DFT results

rev-vdW-DF2//r²SCAN+rVV10 run on Si(100)-(2×1) surface with every surface dimer terminated by one Br per atom, etch step Br2(g) → Br (near the surface, with no covalent bond to it) + Br (on its neighbour Si), with none of the surface's bonds parted, where Br isn't free, but shares its unpaired electron with Br, 2.9 Å away (the first reaction of Br2 near the Si-Si back bond of (*Si)2(*SiBr)SiBr), 1.18 nm² slab cell (remark: not checked against measurements) finished: reactant adsorption energy before reaction (negative means binding) = -0.23 eV
ωB97M-V//r²SCAN+rVV10 run on alpha-cristobalite SiO2 (101) surface, single silanol coverage 4.9 /nm², reaction O-SiMe2(NMe2)* + H → O-SiMe2(NMeCH2)* + H2 (hydrogen abstraction by a radical; following O-H* + SiMe2(NMe2)2 → O-SiMe2(NMe2)* + HNMe2; the grafted Si is bonded to one O of the surface), in-plane supercell area 1.63 nm² (remark: not checked against measurements) finished: reactant adsorption energy (negative if bound) = 0.13 eV, reaction energy ΔE, separated reactants → separated products = -0.35 eV, reaction energy ΔE, separated reactants → adsorbed products (before desorption) = -0.38 eV, desorption energy of the volatile product = 0.03 eV
rev-vdW-DF2//r²SCAN+rVV10 run on dimerized Si0.5Ge0.5(100) with OH at the Si end and H at the Ge end of each dimer, on alternating sides of the row, etch step (*Ge)(*GeH)(*Si)Si(OH) + HBr(g) → (*Ge)(*GeH)SiBr(OH) + *SiH (HBr breaking the Si-Si back bond), Si site with initial bond lengths Si–O 1.66 Å, Si–Si 2.36 Å, Si–Ge 2.40 and 2.47 Å, cleavage of the 2.36 Å bond, 1.22 nm² surface cell (remark: not checked against measurements; one random arrangement of the alloy) finished: E_ads of the reactant (negative if bound) = -0.45 eV
HSE06-D3(BJ)//r²SCAN+rVV10 run on Ge(100)-2×1 covered by OH and H (one each per dimer), same-side OH arrangement along the dimer row, reaction O-H* + ZrCl4 → O-ZrCl3* + HCl (first ligand exchange), in-plane supercell area 1.28 nm² (remark: not checked against measurements) finished: reactant adsorption energy (negative if bound) = -1.74 eV, reaction energy ΔE, separated reactants → separated products = -0.83 eV, reaction energy ΔE, separated reactants → adsorbed products (before desorption) = -0.95 eV, desorption energy of the volatile product = 0.12 eV
r²SCAN+rVV10 run on β-Si3N4(0001) with 6.0 × 10¹⁴ NH2/cm² and 6.0 × 10¹⁴ NH/cm², etch step (*N)2(*NH)HfF + H2O(g) → (*N)2HfF(OH)···*NH2 (H2O adding across the Hf-N back bond (to *NH); Hf in place of the reacting Si atom; the site also has a dative bond to *NH), A_cell = 1.50 nm² (remark: not checked against measurements) finished: E_ads of the reactant (negative if bound) = -0.82 eV, reaction energy from separated reactants to product = -1.11 eV